At the r²SCAN level, lutetium dissolved at low concentration in tetragonal CoGa2 (P4/mmm) shows a heat of solution of Lu of -0.30 eV, a heat of solution of Lu at saturation of 1.45 eV and a change of volume by one atom of Lu of 1.4 Å³.